Relaxed structures from a DFT study of these cases:
- dimethylbis(methylcyclopentadienyl)hafnium adsorbed on a full inhibitor layer of acetic acid (bound by AcOH → C2H3O2* + ½ H2; 7.4 per nm²) on bare W(110)
- the reaction Hf(MeCp)2Me2 → C14H19Hf* + H* (by C-H scission; Hf(MeCp)2Me2 = dimethylbis(methylcyclopentadienyl)hafnium) at a full inhibitor layer of acetic acid (bound by AcOH → C2H3O2* + ½ H2; 7.4 per nm²) on bare W(110)
- the reaction [C2H3O2]* + Hf(MeCp)2Me2 → Me* + [C2H3O2]Hf(MeCp)2Me* (Hf(MeCp)2Me2 = dimethylbis(methylcyclopentadienyl)hafnium) at a full inhibitor layer of acetic acid (bound by AcOH → C2H3O2* + ½ H2; 7.4 per nm²) on bare W(110)
- the reaction Hf(MeCp)2Me2 → Hf(MeCp)Me2* + MeCp* (Hf(MeCp)2Me2 = dimethylbis(methylcyclopentadienyl)hafnium) at a full inhibitor layer of acetic acid (bound by AcOH → C2H3O2* + ½ H2; 7.4 per nm²) on bare W(110)
- dimethylbis(methylcyclopentadienyl)hafnium adsorbed on a full inhibitor layer of acetic acid (bound by AcOH → C2H3O2* + ½ H2; 7.4 per nm²), less one molecule per cell, on bare W(110)
- the reaction Hf(MeCp)2Me2 → C14H19Hf* + H* (by C-H scission; Hf(MeCp)2Me2 = dimethylbis(methylcyclopentadienyl)hafnium) at a full inhibitor layer of acetic acid (bound by AcOH → C2H3O2* + ½ H2; 7.4 per nm²), less one molecule per cell, on bare W(110)
- the reaction [C2H3O2]* + Hf(MeCp)2Me2 → Me* + [C2H3O2]Hf(MeCp)2Me* (Hf(MeCp)2Me2 = dimethylbis(methylcyclopentadienyl)hafnium) at a full inhibitor layer of acetic acid (bound by AcOH → C2H3O2* + ½ H2; 7.4 per nm²), less one molecule per cell, on bare W(110)
- the reaction Hf(MeCp)2Me2 → Hf(MeCp)Me2* + MeCp* (Hf(MeCp)2Me2 = dimethylbis(methylcyclopentadienyl)hafnium) at a full inhibitor layer of acetic acid (bound by AcOH → C2H3O2* + ½ H2; 7.4 per nm²), less one molecule per cell, on bare W(110)

They can include metastable forms and reference structures, such as a clean host or a free molecule. Learned potentials proposed many of the starting structures, and made any amorphous part.

A slab (C36H53HfO22W84), relaxed in r2SCAN+rVV10 with the first 42 atoms held:
196
Lattice="12.9382 0 0 -5.9863 11.47 0 0 0 30" pbc="T T F"
W 3.862 0.273 6
W 11.586 0.819 6
W 6.373 1.365 6
W 1.159 1.912 6
W 8.883 2.458 6
W 3.669 3.004 6
W -1.545 3.55 6
W 6.179 4.096 6
W 0.965 4.643 6
W 8.69 5.189 6
W 3.476 5.735 6
W -1.738 6.281 6
W 5.986 6.827 6
W 0.772 7.374 6
W 8.497 7.92 6
W 3.283 8.466 6
W -1.931 9.012 6
W 5.793 9.558 6
W 0.579 10.104 6
W -4.635 10.651 6
W 3.09 11.197 6
W 0 0 8.235
W 7.724 0.546 8.235
W 2.51 1.092 8.235
W 10.235 1.639 8.235
W 5.021 2.185 8.235
W -0.193 2.731 8.235
W 7.531 3.277 8.235
W 2.317 3.823 8.235
W 10.042 4.37 8.235
W 4.828 4.916 8.235
W -0.386 5.462 8.235
W 7.338 6.008 8.235
W 2.124 6.554 8.235
W -3.09 7.101 8.235
W 4.635 7.647 8.235
W -0.579 8.193 8.235
W 7.145 8.739 8.235
W 1.931 9.285 8.235
W -3.283 9.832 8.235
W 4.441 10.378 8.235
W -0.772 10.924 8.235
W -1.554 3.552 10.449
W -1.928 9.011 10.448
W 3.856 0.275 10.463
W 11.585 0.813 10.457
W 6.37 1.366 10.481
W 1.158 1.918 10.458
W 8.88 2.455 10.46
W 3.673 3.015 10.469
W 6.172 4.091 10.478
W 0.973 4.641 10.463
W 8.68 5.191 10.458
W 3.483 5.732 10.47
W -1.729 6.285 10.454
W 5.977 6.823 10.475
W 0.777 7.37 10.477
W 8.501 7.919 10.455
W 3.283 8.463 10.468
W 5.796 9.563 10.472
W 0.578 10.106 10.461
W -4.629 10.652 10.459
W 3.089 11.195 10.455
W -0.215 2.734 12.631
W 10.037 4.368 12.637
W 12.922 0.024 12.659
W 7.729 0.524 12.682
W 2.526 1.084 12.661
W 10.194 1.66 12.664
W 5.022 2.181 12.691
W 7.51 3.268 12.674
W 2.294 3.833 12.69
W -0.398 5.473 12.652
W 7.362 5.981 12.659
W 2.144 6.543 12.682
W -3.093 7.121 12.653
W 4.671 7.655 12.676
W -0.58 8.183 12.682
W 7.157 8.763 12.652
W 1.971 9.258 12.66
W -3.29 9.827 12.675
W 4.441 10.405 12.676
W -0.754 10.889 12.652
W 4.812 4.929 12.787
O 12.707 0.016 14.733
O 2.515 0.832 14.734
O 10.147 1.948 14.742
O -0.119 2.843 14.702
O 7.324 3.113 14.745
O 1.953 3.639 14.736
O 9.976 4.167 14.709
O -0.425 5.674 14.722
O 7.653 6.066 14.703
O -3.261 6.978 14.71
O 6.978 8.692 14.717
O 2.057 9.018 14.728
O -3.277 10.08 14.735
O -0.546 10.892 14.716
O 7.508 0.253 14.763
O 5.275 2.244 14.772
O 4.83 4.995 14.756
O 2.256 6.804 14.772
O -0.616 7.895 14.76
O 4.919 7.858 14.766
O 4.645 10.676 14.751
C 10.001 3.062 15.324
C 0.911 3.231 15.324
C 8.66 6.516 15.315
C -0.582 6.77 15.337
C 2.276 7.935 15.345
C -3.358 11.191 15.33
C 0.526 11.179 15.328
C 5.638 11.209 15.329
C 6.321 2.648 15.365
C 5.944 8.318 15.35
C 4.855 5.078 16.057
H 3.562 3.437 16.445
H 2.796 5.004 16.479
O 5.762 5.598 16.691
C 11.522 0.117 16.773
H 11.646 1.195 16.829
C 9.835 3.109 16.81
C 0.865 3.187 16.821
C 3.694 4.466 16.774
C 8.675 6.554 16.807
C -0.713 6.699 16.825
C 2.583 8.01 16.806
C 5.951 8.473 16.837
H 0.377 9.735 16.839
C 0.586 10.804 16.774
C -3.331 11.204 16.823
C 6.408 2.555 16.857
H 9.014 3.783 17.048
H 2.983 8.995 17.034
H 7.238 1.901 17.118
H -0.096 2.803 17.147
H -1.377 5.875 17.083
H 3.299 7.237 17.079
H 8.767 7.596 17.12
H 6.869 8.965 17.149
H 5.09 9.057 17.148
H 3.291 0.547 17.177
H 9.635 2.122 17.216
H 1.662 2.548 17.2
H 1.017 4.183 17.237
H 9.554 6.03 17.177
H 7.767 6.118 17.209
H -1.095 7.636 17.224
H -2.97 10.25 17.199
H 1.564 11.015 17.2
H 4.566 11.309 17.18
H -4.343 11.383 17.195
H 5.485 2.164 17.278
H 6.608 3.543 17.271
H 10.742 3.514 17.268
H 0.259 6.481 17.272
H 5.875 7.49 17.298
H -0.19 11.322 17.338
H 1.684 7.879 17.409
H 6.334 11.128 17.355
H 3.856 4.527 17.849
H -2.633 8.649 18.676
H 0.24 8.663 18.988
H -1.732 11.097 19.166
H -4.08 10.838 19.646
C -2.692 8.387 19.722
H -1.324 6.642 19.862
C 0.637 8.684 20.009
H 1.503 9.355 20.01
H 5.556 0.4 20.08
H 7.54 9.765 20.114
H 1.008 7.675 20.22
C -1.376 11.322 20.175
C -2 7.328 20.347
C -4.435 10.173 20.433
H 3.889 0.543 20.624
C -3.469 9.065 20.692
Hf -1.017 9.431 21.327
H -4.609 10.77 21.33
C -2.316 7.359 21.722
C -3.221 8.434 21.934
H 1.745 10.842 22.06
H 2.452 8.201 22.223
H -1.952 6.675 22.473
C 0.896 10.476 22.619
H 5.525 0.765 22.669
H -3.668 8.71 22.877
C -0.267 11.209 22.936
H 1.334 7.091 23.019
C 1.791 8.081 23.081
C 0.761 9.16 23.129
C -1.148 10.346 23.625
C -0.508 9.085 23.748
H 2.408 8.101 23.984
H -2.124 10.605 24.005
H -0.916 8.213 24.237

A slab (C36H53HfO22W84), relaxed in r2SCAN+rVV10 with the first 42 atoms held:
196
Lattice="12.9382 0 0 -5.9863 11.47 0 0 0 30" pbc="T T F"
W 3.862 0.273 6
W 11.586 0.819 6
W 6.373 1.365 6
W 1.159 1.912 6
W 8.883 2.458 6
W 3.669 3.004 6
W -1.545 3.55 6
W 6.179 4.096 6
W 0.965 4.643 6
W 8.69 5.189 6
W 3.476 5.735 6
W -1.738 6.281 6
W 5.986 6.827 6
W 0.772 7.374 6
W 8.497 7.92 6
W 3.283 8.466 6
W -1.931 9.012 6
W 5.793 9.558 6
W 0.579 10.104 6
W -4.635 10.651 6
W 3.09 11.197 6
W 0 0 8.235
W 7.724 0.546 8.235
W 2.51 1.092 8.235
W 10.235 1.639 8.235
W 5.021 2.185 8.235
W -0.193 2.731 8.235
W 7.531 3.277 8.235
W 2.317 3.823 8.235
W 10.042 4.37 8.235
W 4.828 4.916 8.235
W -0.386 5.462 8.235
W 7.338 6.008 8.235
W 2.124 6.554 8.235
W -3.09 7.101 8.235
W 4.635 7.647 8.235
W -0.579 8.193 8.235
W 7.145 8.739 8.235
W 1.931 9.285 8.235
W -3.283 9.832 8.235
W 4.441 10.378 8.235
W -0.772 10.924 8.235
W -1.928 9.011 10.448
W 3.856 0.275 10.464
W 11.587 0.814 10.458
W 6.37 1.365 10.478
W 1.159 1.917 10.46
W 8.882 2.456 10.458
W 3.673 3.013 10.47
W -1.553 3.553 10.45
W 6.171 4.093 10.478
W 0.973 4.64 10.464
W 8.68 5.192 10.458
W 3.483 5.731 10.471
W -1.729 6.285 10.455
W 5.977 6.824 10.474
W 0.777 7.37 10.476
W 8.5 7.92 10.456
W 3.282 8.463 10.467
W 5.796 9.563 10.473
W 0.579 10.106 10.459
W -4.628 10.652 10.46
W 3.09 11.194 10.454
W -0.214 2.735 12.633
W 10.038 4.369 12.639
W -0.755 10.89 12.648
W -0.014 0.025 12.66
W 7.728 0.523 12.673
W 2.528 1.081 12.671
W 10.195 1.66 12.662
W 5.024 2.179 12.688
W 7.514 3.27 12.668
W 2.293 3.831 12.692
W -0.399 5.474 12.656
W 7.361 5.981 12.661
W 2.141 6.543 12.681
W -3.095 7.12 12.652
W 4.667 7.653 12.675
W -0.58 8.186 12.679
W 7.153 8.762 12.654
W 1.971 9.257 12.661
W -3.291 9.827 12.677
W 4.441 10.404 12.677
W 4.813 4.927 12.784
O 12.71 0.016 14.73
O 10.146 1.946 14.741
O -0.122 2.848 14.703
O 7.333 3.115 14.738
O 1.947 3.65 14.739
O 9.977 4.165 14.712
O -0.435 5.687 14.727
O 7.651 6.069 14.708
O -3.266 6.986 14.708
O 6.967 8.69 14.722
O 2.058 9.01 14.731
O -3.265 10.07 14.734
O -0.544 10.899 14.708
O 7.513 0.253 14.752
O 2.536 0.822 14.751
O 5.286 2.24 14.767
O 4.828 4.99 14.756
O 2.25 6.793 14.77
O -0.622 7.908 14.755
O 4.906 7.856 14.762
O 4.647 10.679 14.755
C 10.002 3.058 15.325
C 0.904 3.245 15.326
C 8.655 6.531 15.316
C -0.594 6.785 15.339
C 2.266 7.922 15.345
C -3.325 11.178 15.341
C 0.531 11.178 15.315
C 5.642 11.212 15.329
C 6.333 2.645 15.357
C 5.929 8.316 15.351
C 4.864 5.043 16.057
H 3.586 3.363 16.367
H 2.836 4.925 16.578
O 5.744 5.606 16.696
C 11.535 0.126 16.772
H 11.652 1.206 16.821
C 6.426 2.544 16.848
C 9.833 3.101 16.811
C 0.848 3.22 16.823
C 3.744 4.359 16.776
C 8.672 6.576 16.809
C -0.74 6.723 16.826
C 2.559 7.989 16.811
C 5.92 8.476 16.837
H 0.357 9.722 16.805
C 0.602 10.783 16.751
C -3.249 11.159 16.835
H 8.998 3.758 17.047
H 2.986 8.964 17.036
H 7.259 1.887 17.097
H -0.111 2.83 17.148
H -1.453 5.938 17.075
H 3.253 7.199 17.092
H 8.929 7.59 17.123
H 5.086 9.11 17.127
H 3.086 0.646 17.218
H 9.65 2.109 17.216
H 1.649 2.597 17.221
H 0.981 4.225 17.224
H 9.458 5.917 17.175
H 7.712 6.268 17.207
H -1.073 7.677 17.228
H 6.856 8.921 17.166
H -2.584 10.357 17.158
H -4.246 10.96 17.239
H 1.599 10.955 17.153
H 4.585 11.314 17.193
H 5.503 2.15 17.267
H 6.628 3.529 17.27
H 10.731 3.521 17.272
H 0.212 6.446 17.281
H 5.781 7.502 17.301
H 6.359 11.15 17.347
H -0.144 11.318 17.34
H 1.646 7.883 17.4
H 3.957 4.332 17.843
H 0.806 9.471 19.003
H 7.8 0.704 19.14
H 5.092 0.894 19.151
H 3.025 9.676 19.322
H -0.631 8.642 19.608
H -2.288 11.438 19.721
C 0.316 9.103 19.907
C 4.57 0.544 20.047
C 7.828 0.595 20.214
H 4.378 10.324 20.246
H 0.948 8.302 20.308
H -3.357 9.543 20.277
C 3.35 9.957 20.324
H -2.611 7.966 20.55
H 4.186 1.438 20.552
H 6.655 2.352 20.907
H 3.366 9.055 20.936
C 2.476 11.012 20.914
C -3.06 8.827 21.045
C 7.221 1.466 21.148
Hf -0.051 10.784 21.341
H -3.973 8.483 21.54
C -2.124 9.433 22.038
C 2.216 11.215 22.292
C 7.449 0.942 22.437
H -0.632 7.822 22.362
H -2.985 11.452 22.375
C -0.991 8.809 22.613
C -2.23 10.72 22.616
H 2.578 10.59 23.094
H 7.122 1.378 23.368
C -0.403 9.7 23.539
C -1.175 10.89 23.541
H 0.468 9.504 24.145
H 4.985 0.291 24.153

A slab (C34H50HfO20W84), relaxed in r2SCAN+rVV10 with the first 42 atoms held:
189
Lattice="12.9382 0 0 -5.9863 11.47 0 0 0 30" pbc="T T F"
W 3.862 0.273 6
W 11.586 0.819 6
W 6.373 1.365 6
W 1.159 1.912 6
W 8.883 2.458 6
W 3.669 3.004 6
W -1.545 3.55 6
W 6.179 4.096 6
W 0.965 4.643 6
W 8.69 5.189 6
W 3.476 5.735 6
W -1.738 6.281 6
W 5.986 6.827 6
W 0.772 7.374 6
W 8.497 7.92 6
W 3.283 8.466 6
W -1.931 9.012 6
W 5.793 9.558 6
W 0.579 10.104 6
W -4.635 10.651 6
W 3.09 11.197 6
W 0 0 8.235
W 7.724 0.546 8.235
W 2.51 1.092 8.235
W 10.235 1.639 8.235
W 5.021 2.185 8.235
W -0.193 2.731 8.235
W 7.531 3.277 8.235
W 2.317 3.823 8.235
W 10.042 4.37 8.235
W 4.828 4.916 8.235
W -0.386 5.462 8.235
W 7.338 6.008 8.235
W 2.124 6.554 8.235
W -3.09 7.101 8.235
W 4.635 7.647 8.235
W -0.579 8.193 8.235
W 7.145 8.739 8.235
W 1.931 9.285 8.235
W -3.283 9.832 8.235
W 4.441 10.378 8.235
W -0.772 10.924 8.235
W 3.859 0.273 10.469
W 11.591 0.817 10.471
W 6.376 1.365 10.484
W 1.155 1.919 10.472
W 8.887 2.457 10.467
W 3.671 3.004 10.459
W -1.553 3.548 10.467
W 6.179 4.088 10.468
W 0.966 4.639 10.468
W 8.683 5.19 10.463
W 3.478 5.734 10.466
W -1.737 6.283 10.464
W 5.974 6.812 10.451
W 0.771 7.369 10.477
W 8.495 7.923 10.458
W 3.279 8.465 10.462
W -1.929 9.014 10.453
W 5.798 9.562 10.464
W 0.577 10.109 10.464
W -4.62 10.671 10.455
W 3.094 11.194 10.457
W 7.154 8.749 12.537
W 7.736 0.534 12.684
W 2.527 1.08 12.679
W 10.219 1.647 12.677
W 5.012 2.199 12.687
W -0.179 2.724 12.681
W 7.511 3.293 12.674
W 2.317 3.837 12.687
W 10.035 4.359 12.673
W 4.812 4.936 12.68
W -0.415 5.468 12.667
W 7.346 6.012 12.659
W 2.115 6.55 12.667
W -3.109 7.113 12.657
W 4.676 7.653 12.662
W -0.593 8.191 12.68
W 1.956 9.269 12.66
W -3.292 9.83 12.686
W 4.448 10.367 12.684
W -0.756 10.901 12.663
W 6.942 11.469 12.684
O 7.299 3.222 14.748
O -0.47 5.685 14.74
O -3.295 7.011 14.738
O 1.965 9.03 14.726
O -0.549 10.963 14.73
O 7.504 0.334 14.772
O 2.518 0.824 14.756
O 10.241 1.896 14.752
O 5.233 2.38 14.771
O 0.045 2.859 14.765
O 2.107 3.713 14.751
O 9.992 4.114 14.759
O 4.885 5.226 14.751
O 7.533 6.301 14.762
O 2.141 6.807 14.751
O 4.794 7.457 14.767
O -0.661 7.907 14.765
O -3.289 10.069 14.765
O 4.623 10.5 14.754
O 6.722 11.256 14.78
C 8.574 6.726 15.345
C -0.645 6.782 15.344
C 2.102 7.931 15.335
C 0.506 11.301 15.341
C 6.251 2.852 15.355
C 10.099 3.001 15.352
C 1.085 3.281 15.355
C 4.885 6.337 15.354
C 5.654 10.898 15.365
C -3.353 11.185 15.357
C 6.252 2.977 16.848
C 10.079 2.979 16.848
C 5.021 6.307 16.845
C -0.844 6.712 16.827
C 8.511 6.967 16.824
C 2.252 7.988 16.817
C 0.522 11.071 16.821
C 1.099 3.269 16.852
C 5.628 10.91 16.862
C -3.314 11.193 16.853
H -1.646 6.002 17.035
H 7.648 7.599 17.045
H 0.145 10.065 17.006
H 6.612 3.967 17.12
H 6.013 5.93 17.09
H 3.086 8.649 17.052
H 12.095 0.344 17.236
H 3.085 0.665 17.213
H 9.616 2.058 17.2
H 0.821 2.277 17.211
H 11.11 3.003 17.21
H 2.084 3.542 17.225
H 9.55 3.848 17.236
H 0.359 3.982 17.224
H 2.42 7.001 17.235
H -3.521 7.457 17.167
H -1.094 7.691 17.233
H 6.188 10.048 17.24
H -2.727 10.35 17.215
H 4.605 10.846 17.226
H -4.335 11.095 17.232
H 1.529 11.181 17.22
H 5.827 0.296 17.315
H 6.952 2.253 17.271
H 5.255 2.813 17.253
H 4.289 5.617 17.269
H 0.063 6.334 17.304
H 4.899 7.3 17.272
H 1.362 8.424 17.27
H 8.375 6.023 17.358
H 2.7 9.876 19.027
H 1.294 6.596 19.243
H 4.163 8.917 19.225
H 0.043 9.154 19.424
H 2.983 6.116 19.457
H 7.374 0.074 19.702
C 3.415 9.507 19.766
H 5.787 7.124 19.856
C 2.068 6.401 19.989
H 3.94 10.379 20.174
H 6.151 8.77 20.384
C 0.226 9.123 20.489
H 1.751 5.519 20.559
C 6.009 7.745 20.727
C 7.134 0.067 20.765
H 6.282 0.736 20.916
H -0.488 7.093 21.055
H 6.959 7.399 21.144
C 0.812 10.165 21.245
H 7.983 0.486 21.307
C -0.051 8.035 21.348
Hf 2.455 8.186 21.299
H 4.225 5.561 21.556
C 4.929 7.657 21.754
C 4.171 6.507 22.071
C 0.392 8.381 22.642
C 0.937 9.693 22.574
C 4.536 8.678 22.657
H 4.921 9.688 22.664
C 3.326 6.809 23.167
H 1.342 10.259 23.4
H 0.327 7.765 23.526
C 3.566 8.152 23.539
H 2.627 6.131 23.636
H 3.079 8.686 24.34

A slab (C34H50HfO20W84), relaxed in r2SCAN+rVV10 with the first 42 atoms held:
189
Lattice="12.9382 0 0 -5.9863 11.47 0 0 0 30" pbc="T T F"
W 3.862 0.273 6
W 11.586 0.819 6
W 6.373 1.365 6
W 1.159 1.912 6
W 8.883 2.458 6
W 3.669 3.004 6
W -1.545 3.55 6
W 6.179 4.096 6
W 0.965 4.643 6
W 8.69 5.189 6
W 3.476 5.735 6
W -1.738 6.281 6
W 5.986 6.827 6
W 0.772 7.374 6
W 8.497 7.92 6
W 3.283 8.466 6
W -1.931 9.012 6
W 5.793 9.558 6
W 0.579 10.104 6
W -4.635 10.651 6
W 3.09 11.197 6
W 0 0 8.235
W 7.724 0.546 8.235
W 2.51 1.092 8.235
W 10.235 1.639 8.235
W 5.021 2.185 8.235
W -0.193 2.731 8.235
W 7.531 3.277 8.235
W 2.317 3.823 8.235
W 10.042 4.37 8.235
W 4.828 4.916 8.235
W -0.386 5.462 8.235
W 7.338 6.008 8.235
W 2.124 6.554 8.235
W -3.09 7.101 8.235
W 4.635 7.647 8.235
W -0.579 8.193 8.235
W 7.145 8.739 8.235
W 1.931 9.285 8.235
W -3.283 9.832 8.235
W 4.441 10.378 8.235
W -0.772 10.924 8.235
W 3.858 0.273 10.47
W 11.592 0.817 10.47
W 6.375 1.365 10.484
W 1.156 1.919 10.473
W 8.888 2.457 10.467
W 3.67 3.005 10.459
W -1.552 3.548 10.468
W 6.18 4.088 10.467
W 0.966 4.639 10.467
W 8.684 5.19 10.463
W 3.477 5.734 10.466
W -1.736 6.284 10.464
W 5.974 6.812 10.45
W 0.771 7.369 10.478
W 8.495 7.922 10.458
W 3.279 8.465 10.462
W -1.929 9.015 10.455
W 5.799 9.562 10.463
W 0.577 10.109 10.464
W -4.62 10.671 10.455
W 3.093 11.194 10.458
W 7.154 8.749 12.535
W 12.93 -0.001 12.682
W 7.736 0.535 12.685
W 2.528 1.08 12.681
W 10.219 1.646 12.677
W 5.013 2.198 12.687
W -0.18 2.724 12.681
W 7.511 3.293 12.673
W 2.316 3.837 12.687
W 10.036 4.36 12.672
W 4.811 4.934 12.676
W -0.415 5.468 12.667
W 7.345 6.013 12.657
W 2.116 6.551 12.67
W -3.109 7.114 12.658
W 4.677 7.653 12.66
W -0.592 8.191 12.681
W 1.956 9.27 12.659
W -3.294 9.83 12.687
W 4.45 10.367 12.683
W -0.756 10.901 12.664
O 7.298 3.224 14.746
O 4.884 5.223 14.746
O -0.467 5.683 14.738
O -3.298 7.007 14.741
O 1.965 9.037 14.723
O -0.548 10.963 14.73
O 7.503 0.338 14.773
O 2.52 0.822 14.76
O 10.242 1.897 14.75
O 5.233 2.383 14.771
O 0.045 2.859 14.765
O 2.106 3.715 14.751
O 9.992 4.114 14.759
O 7.531 6.291 14.76
O 2.14 6.814 14.759
O 4.793 7.455 14.764
O -0.661 7.904 14.767
O -3.288 10.067 14.766
O 4.625 10.5 14.754
O 6.723 11.257 14.778
C 4.879 6.334 15.348
C 8.572 6.714 15.345
C -0.643 6.779 15.346
C 2.098 7.941 15.338
C 0.506 11.305 15.344
C 6.25 2.858 15.354
C 10.1 3.002 15.351
C 1.084 3.281 15.355
C 5.657 10.896 15.364
C -3.351 11.183 15.359
C 6.25 2.993 16.845
C 10.084 2.976 16.847
C 4.998 6.302 16.84
C -0.839 6.705 16.829
C 8.506 6.939 16.826
C 2.231 8.013 16.823
C 0.515 11.085 16.825
C 1.099 3.265 16.852
C 5.636 10.898 16.861
C -3.31 11.186 16.855
H -1.641 5.994 17.035
H 7.651 7.582 17.047
H 0.115 10.091 17.022
H 6.615 3.985 17.11
H 5.983 5.918 17.101
H 3.05 8.692 17.062
H 12.091 0.337 17.24
H 3.046 0.673 17.22
H 9.558 2.086 17.194
H 0.857 2.261 17.206
H 11.115 2.921 17.206
H 2.076 3.566 17.225
H 0.337 3.949 17.229
H 9.618 3.876 17.244
H 4.251 5.618 17.249
H -3.522 7.412 17.182
H -1.09 7.683 17.237
H 6.21 10.043 17.233
H -2.684 10.368 17.209
H 4.615 10.816 17.229
H -4.325 11.035 17.236
H 1.523 11.178 17.227
H 5.836 0.331 17.311
H 6.948 2.272 17.275
H 5.253 2.835 17.252
H 8.351 5.991 17.348
H 0.067 6.327 17.307
H 2.41 7.035 17.255
H 4.874 7.295 17.263
H 1.326 8.437 17.258
H 4.431 8.523 18.963
H 2.471 5.768 19.184
H 3.084 9.596 19.345
H 6.533 7.836 19.365
H 1.114 6.87 19.457
H 5.029 5.544 19.594
H 0.318 9.046 19.587
C 3.91 9.026 19.782
H 1.119 10.581 19.93
C 1.882 6.272 19.959
H 4.613 9.756 20.2
C 6.727 7.788 20.437
C 0.52 9.783 20.368
H 1.355 5.486 20.513
C 4.988 5.877 20.621
H 7.709 7.327 20.573
H -0.441 10.215 20.663
H 6.783 8.808 20.817
C 5.689 6.986 21.147
Hf 3.177 7.541 21.29
C 1.205 9.17 21.545
H 3.574 4.432 21.552
C 4.223 5.288 21.656
H 0.056 7.298 21.869
H 2.82 10.624 22.002
C 0.851 7.958 22.181
C 2.304 9.71 22.256
C 5.311 7.109 22.508
C 4.425 6.046 22.827
H 5.682 7.856 23.195
C 1.721 7.749 23.276
C 2.625 8.841 23.323
H 3.985 5.855 23.793
H 1.688 6.918 23.963
H 3.412 8.986 24.047

A slab (C34H50HfO20W84), relaxed in r2SCAN+rVV10 with the first 42 atoms held:
189
Lattice="12.9382 0 0 -5.9863 11.47 0 0 0 30" pbc="T T F"
W 3.862 0.273 6
W 11.586 0.819 6
W 6.373 1.365 6
W 1.159 1.912 6
W 8.883 2.458 6
W 3.669 3.004 6
W -1.545 3.55 6
W 6.179 4.096 6
W 0.965 4.643 6
W 8.69 5.189 6
W 3.476 5.735 6
W -1.738 6.281 6
W 5.986 6.827 6
W 0.772 7.374 6
W 8.497 7.92 6
W 3.283 8.466 6
W -1.931 9.012 6
W 5.793 9.558 6
W 0.579 10.104 6
W -4.635 10.651 6
W 3.09 11.197 6
W 0 0 8.235
W 7.724 0.546 8.235
W 2.51 1.092 8.235
W 10.235 1.639 8.235
W 5.021 2.185 8.235
W -0.193 2.731 8.235
W 7.531 3.277 8.235
W 2.317 3.823 8.235
W 10.042 4.37 8.235
W 4.828 4.916 8.235
W -0.386 5.462 8.235
W 7.338 6.008 8.235
W 2.124 6.554 8.235
W -3.09 7.101 8.235
W 4.635 7.647 8.235
W -0.579 8.193 8.235
W 7.145 8.739 8.235
W 1.931 9.285 8.235
W -3.283 9.832 8.235
W 4.441 10.378 8.235
W -0.772 10.924 8.235
W 5.969 6.808 10.442
W 3.859 0.277 10.473
W 11.598 0.815 10.473
W 6.377 1.366 10.482
W 1.158 1.92 10.476
W 8.891 2.456 10.46
W 3.672 3.007 10.454
W -1.548 3.552 10.463
W 6.182 4.087 10.464
W 0.968 4.643 10.467
W 8.684 5.191 10.459
W 3.475 5.735 10.467
W -1.738 6.289 10.466
W 0.769 7.372 10.478
W 8.494 7.92 10.464
W 3.278 8.464 10.461
W -1.932 9.019 10.461
W 5.8 9.558 10.467
W 0.576 10.112 10.464
W -4.619 10.669 10.469
W 3.097 11.192 10.453
W 7.14 8.712 12.547
W 12.906 0.031 12.711
W 7.754 0.543 12.676
W 2.542 1.112 12.672
W 10.227 1.645 12.658
W 5.024 2.205 12.691
W -0.172 2.739 12.675
W 7.52 3.286 12.67
W 2.32 3.853 12.694
W 10.041 4.355 12.662
W 4.807 4.927 12.671
W -0.415 5.483 12.671
W 7.346 6.015 12.655
W 2.106 6.557 12.676
W -3.115 7.108 12.677
W 4.687 7.653 12.664
W -0.601 8.196 12.681
W 1.955 9.27 12.658
W -3.255 9.839 12.719
W 4.443 10.355 12.687
W -0.744 10.91 12.668
H -5.008 10.024 13.572
O 2.553 0.889 14.738
O 10.275 1.888 14.732
O 0.042 2.901 14.747
O 7.319 3.227 14.739
O 10.047 4.101 14.739
O 4.867 5.203 14.73
O -0.464 5.704 14.736
O 7.531 6.185 14.734
O 1.969 9.053 14.721
O 4.59 10.523 14.735
O -0.487 10.988 14.725
O 7.561 0.356 14.756
O 5.254 2.389 14.767
O 2.103 3.744 14.75
O 2.142 6.833 14.769
O -3.303 6.904 14.758
O 4.79 7.433 14.766
O -0.667 7.923 14.76
O -3.094 10.155 14.81
O 6.61 11.467 14.817
C 10.207 2.997 15.337
C 4.851 6.309 15.347
C 8.613 6.45 15.348
C -0.635 6.801 15.347
C 2.109 7.963 15.345
C 0.569 11.323 15.338
C 6.27 2.866 15.353
C 1.077 3.315 15.353
C 5.543 11.067 15.371
C -3.179 11.286 15.367
C 6.269 3.007 16.841
C 10.317 2.986 16.828
C 1.079 3.29 16.846
C 8.678 6.128 16.8
C 4.915 6.25 16.838
C -0.785 6.742 16.833
C 2.26 8.054 16.83
C 0.596 11.098 16.816
C 5.385 11.209 16.842
C -2.958 11.399 16.839
H 8.865 5.056 16.874
H 3.64 0.81 17.034
H 3.102 8.715 17.043
H -4.847 9.598 16.994
H 0.157 10.123 17.023
H 11.107 2.305 17.129
H 6.649 3.991 17.107
H 5.887 5.856 17.13
H -1.488 5.951 17.083
H 6.687 8.412 17.06
H 4.341 11.409 17.079
H 12.021 0.523 17.221
H 0.926 2.267 17.197
H 5.27 2.864 17.248
H 2.024 3.667 17.232
H 0.253 3.894 17.223
H 10.528 3.979 17.214
H 4.159 5.556 17.207
H -1.139 7.693 17.229
H -2.48 10.5 17.219
H 1.612 11.154 17.201
H 5.957 0.366 17.32
H 6.953 2.276 17.277
H 9.38 2.624 17.261
H 7.736 6.344 17.29
H 0.17 6.482 17.291
H -3.475 6.681 17.304
H 2.421 7.078 17.276
H 4.784 7.231 17.282
H 1.376 8.512 17.267
H 5.703 10.28 17.331
H 2.076 0.073 17.354
C 7.502 8.904 17.573
H 0.477 0.343 18.845
C 7.884 8.501 18.85
H 4.539 9.024 19.068
H -3.209 9.7 19.301
H 6.277 7.056 19.444
H 10.78 0.184 19.563
C -3.935 8.977 19.636
C 7.181 7.584 19.711
C 0.716 0.265 19.909
H 1.798 0.399 20.012
C 4.647 9.482 20.04
C 4.768 10.866 20.3
H 0.232 1.111 20.411
Hf 6.968 9.787 20.827
C 7.88 7.465 20.938
C -3.93 8.312 20.879
C 4.707 8.803 21.286
H 4.641 7.735 21.431
H -3.213 8.456 21.672
C 4.916 11.032 21.694
H 7.598 6.843 21.775
H 11.062 0.499 22.206
C 4.859 9.76 22.315
H -4.013 10.558 22.663
C -5.071 10.314 22.816
H -5.542 11.195 23.264
H 7.836 9.513 23.563
C 4.877 9.485 23.781
H 5.264 8.488 23.995
H 3.865 9.541 24.19
H 5.492 10.208 24.316
